DFT results

PBEsol on HSE06 bands+SOC run on ordered Sn₀.₁₂₅Si₀.₈₇₅ (space group I4̄2m, tetragonal), (001) biaxial strain, ε = -3% (remark: doubtful) finished: directionally averaged electron mobility at 300 K = 1830 cm2/V·s, 300 K electron mobility averaged within the strain plane = 1470 cm2/V·s, electron mobility perpendicular to the strained plane at 300 K = 2550 cm2/V·s, orientation-averaged mobility of holes at 300 K = 2530 cm2/V·s, μp (∥ strained plane, avg., 300 K) = 2485 cm2/V·s, μh (300 K, perpendicular to the strained plane) = 2620 cm2/V·s
MACE-MPA-0 (machine-learned potential) run on Pt1 V6 W1 (space group I4/mmm, tetragonal) (remark: without LO-TO splitting) finished: highest Γ-point phonon frequency = 281 cm-1
hybrid DFT (HSE06) run on Pt1 Ta1 (space group Pmma, orthorhombic), ε_[001] = -2%, uniaxial finished: softest optical mode frequency at q = 0 (negative if unstable) = 49.95 cm-1
DFT (PBEsol) run on Al5 Rh1 Ru4 (space group P4/mmm, tetragonal) finished: softest optical mode frequency at q = 0 (negative if unstable) = 86.38 cm-1, basal-plane ρe-ph at 300 K = 7.726 uOhm cm, c-axis resistivity due to electron-phonon scattering at 300 K = 12.92 uOhm cm, electron-phonon interaction constant lambda = 0.304, electron mean free path at 300 K = 9.787 nm
PET-OMat-S (machine-learned potential) run on Au1 Ni7 (space group Fm3̄m, cubic) finished: E_f = 0.1 eV atom⁻¹
HISS run on Cu1 Ga1 Mg2 S4 (space group I4̄, tetragonal) finished: conduction-band effective mass = 0.26 m_e
HSE06+BSE run on zirconium germanate (space group Pmn2₁, orthorhombic) finished: refractive index at λ = 589 nm from the Bethe–Salpeter equation = 2.134
r²SCAN+D3(BJ) run on Ga1 Pd1 Rh2 (space group I4/mmm, tetragonal) finished: product of resistivity and electron mean free path in the ab plane = 7.849 10⁻¹⁶ Ω m², ρλ along the c-axis = 11.48 10⁻¹⁶ Ω m²